Simulation summary

Compound & Space group & System & Method & Remark & Result \\
\hline
Mo3SnS8 & P-6m2 & +1% biaxial strain in the (0001) plane, other dimensions held & r2SCAN+D3(BJ) & - & average nearest-neighbor distance 2.456 Å; min. Sn–1NN distance 2.515 Å; longest center-to-vertex distance in the Sn coordination polyhedron 2.515 Å \\
V2Ti2Si3Ge & Pm & +2% strain along the [010] axis, no transverse cell relaxation & r2SCAN & - & average nearest-neighbor distance 2.480 Å; min. Si–1NN distance 2.380 Å; longest center-to-vertex distance in the Si coordination polyhedron 2.802 Å \\
Bi2Sn2Ni3 & Cm & +2% strain along the [100] axis, no transverse cell relaxation & PBE & - & average nearest-neighbor distance 2.664 Å; min. Ni–1NN distance 2.581 Å; longest center-to-vertex distance in the Ni coordination polyhedron 3.268 Å \\
α-cristobalite germanium dioxide & - & -2.4% (001) biaxial strain, out-of-plane dimension fixed & PBE & - & average nearest-neighbor distance 1.780 Å; min. Ge–1NN distance 1.780 Å; longest center-to-vertex distance in the Ge coordination polyhedron 1.783 Å \\
Cr2SSe & P3m1 & at the lattice parameters of Mn2SSe & PBEsol & - & average nearest-neighbor distance 2.421 Å; mean bond length between the Cr site and its 4 nearest neighbours 2.464 Å \\
ZrCo2Si2 & I4/mmm & -2.25% strain along the [110] axis, no transverse cell relaxation & PBEsol & - & average nearest-neighbor distance 2.328 Å; min. Co–1NN distance 2.207 Å; longest center-to-vertex distance in the Co coordination polyhedron 2.207 Å \\
Ge2SiN4 & I-42d & -3.6% (001) biaxial strain, out-of-plane dimension fixed & PBEsol & - & average nearest-neighbor distance 1.749 Å \\
NiAsSe3 & C2/m & -3.6% biaxial strain in the (001) plane, other dimensions held & rev-vdW-DF2 & - & average nearest-neighbor distance 2.411 Å; min. As–1NN distance 2.529 Å; longest center-to-vertex distance in the As coordination polyhedron 2.592 Å \\
PbGaTe & R-3m & -1.5% (0001) biaxial strain, out-of-plane dimension fixed & rev-vdW-DF2 & - & average nearest-neighbor distance 2.723 Å; min. Ga–1NN distance 2.656 Å; longest center-to-vertex distance in the Ga coordination polyhedron 2.856 Å \\
LiCuIn2Se4 & I-4 & -3.6% biaxial strain in the (001) plane, other dimensions held & PBE & - & average nearest-neighbor distance 2.454 Å; min. Se–1NN distance 2.395 Å; longest center-to-vertex distance in the Se coordination polyhedron 2.603 Å \\
Ti2ZrHfSe8 & Pmm2 & sheared by +3.6% between the [100] and [010] axes & PBE+D3(BJ) & - & average nearest-neighbor distance 2.538 Å; min. Zr–1NN distance 2.545 Å; longest center-to-vertex distance in the Zr coordination polyhedron 2.789 Å \\
ZrHf3O8 & Amm2 & at the lattice parameters of Hf3TiO8 & r2SCAN & - & average nearest-neighbor distance 2.044 Å; mean bond length between the Zr site and its 4 nearest neighbours 2.058 Å \\
Hf2GeSiO8 & I-4m2 & +1.5% shear strain between [110] and [001] & PBEsol & - & average nearest-neighbor distance 1.759 Å; min. Hf–1NN distance 2.084 Å; longest center-to-vertex distance in the Hf coordination polyhedron 2.312 Å \\
SrBaGe2S6 & P-6m2 & at the lattice parameters of BaSrHf2S6 & PBEsol & - & average nearest-neighbor distance 2.602 Å; mean bond length between the Ge site and its 6 nearest neighbours 2.413 Å \\
Al2NP & P3m1 & +2% (11-20) biaxial strain, out-of-plane dimension fixed & PBE & - & average nearest-neighbor distance 2.057 Å; min. Al–1NN distance 1.930 Å; longest center-to-vertex distance in the Al coordination polyhedron 2.126 Å \\
AlV6Sb & Pm-3 & - & PBE & doubtful & average nearest-neighbor distance 2.415 Å \\